Calculated properties

With HISS, we obtain for trigonal tantalum niobium tungsten carbide Ta2NbWC2 [P3m1, trigonal] a computed energy gap of 0.00 eV. Calculations on monoclinic lithium mercury chloride LiHgCl3 [C2/m, monoclinic] with rVV10 (remark: without LO-TO splitting) yield a highest-frequency Γ mode without LO–TO splitting of 307 cm^-1.